Computed values

orthorhombic In2AuPt2La3Mg (space group Amm2) | r2SCAN+SOC (remark: doubtful: it includes the strain energy of another functional's geometry) | formation energy: -1.0 eV/atom
triclinic Hf4Pt4ZnCd3 intermetallic (space group P-1) | PBEsol | formation energy: -0.7 eV/atom
orthorhombic LaYPd2In4 intermetallic (space group Amm2) | r2SCAN | formation energy: -0.8 eV/atom
monoclinic Mn2Fe3Ni2 intermetallic (space group C2/m) | SCAN+rVV10 (remark: not the ground state; doubtful: it includes the strain energy of another functional's geometry) | formation energy: 0.3 eV/atom
orthorhombic CaMg5Ag2 intermetallic (space group Immm) | rMS-RPBEl (remark: doubtful: it includes the strain energy of another functional's geometry) | formation energy: -0.2 eV/atom
hexagonal YPdZn intermetallic (space group P-62m) | HSE06 (remark: doubtful: it includes the strain energy of another functional's geometry) | formation energy: -0.9 eV/atom
Ba2AuP (space group Fm-3m) | PET-MAD-S 1.6+D3(BJ) (machine-learned potential) | formation energy: -1.1 eV/atom
hexagonal Cu5Al intermetallic (space group P-62m) | rVV10 (remark: doubtful: it includes the strain energy of another functional's geometry) | formation energy: -0.1 eV/atom
monoclinic hafnium selenide Hf5Se8 (space group C2/m) | MACE-MPA-0 (machine-learned potential) | formation energy: -1.3 eV/atom
trigonal ScAcTeO6 (space group P312) | r2SCAN+rVV10 | formation energy: -2.8 eV/atom
monoclinic La6SbBi2As3 (space group C2) | HSE06 (remark: doubtful: it includes the strain energy of another functional's geometry) | formation energy: -1.6 eV/atom
monoclinic palladium bismuth phosphide Pd8BiP3 (space group Cm) | r2SCAN | formation energy: -0.4 eV/atom
orthorhombic hafnium nickel germanide Hf3NiGe2 (space group Pnma) | r2SCAN+rVV10 | formation energy: -0.7 eV/atom
hexagonal lanthanum aluminum antimonide La6AlSb2 (space group P-62m) | rMS-RPBEl (remark: doubtful: it includes the strain energy of another functional's geometry) | formation energy: -0.7 eV/atom
monoclinic Ru3FeSc2C2P2 (space group Cm) | PET-OMat-S (machine-learned potential) | formation energy: -0.6 eV/atom
RuIrCo4 (space group Amm2) | SevenNet-0 (machine-learned potential) | formation energy: 0.1 eV/atom
Hf2TiVTa4Ge4 (space group Amm2) | MS2 (remark: doubtful: it includes the strain energy of another functional's geometry) | formation energy: -0.5 eV/atom
tetragonal NiSr2O3Cl (space group P4/nmm) | r2SCAN | formation energy: -2.3 eV/atom
monoclinic Al3In2P2As3 (space group C2) | r2SCAN | formation energy: -0.6 eV/atom
hexagonal Mo3NbS4Se4 (space group P-6m2) | LDA (remark: doubtful: it includes the strain energy of another functional's geometry) | formation energy: -0.9 eV/atom
orthorhombic ScPoBr (space group Pmmn), sheet, 1L nanosheet | r2SCAN+D3(BJ)-ATM | formation energy: -1.5 eV/atom
LaTi2O6 (space group I-42m) | MACE-MPA-0 (machine-learned potential) | formation energy: -3.1 eV/atom
cubic In4Ni4Co4Zr3Hf (space group P-43m) | PBEsol | formation energy: -0.4 eV/atom
tetragonal BaMgGa3 intermetallic (space group I-4m2) | PBEsol | formation energy: -0.4 eV/atom